Simulation summary

Q: What does GGA-PBEsol give for Rh₂AgSn (#225) (remark: without LO-TO splitting)?
A: The highest phonon wavenumber at q = 0 (without LO–TO splitting) is 203 cm⁻¹.